According to r²SCAN+SOC, niobium-site lead in A15 Nb3Pt (8.33% Pb-doped) has an electronic DOS in a window of about ±0.4 eV centered on the Fermi energy of 0.817 states/eV per atom.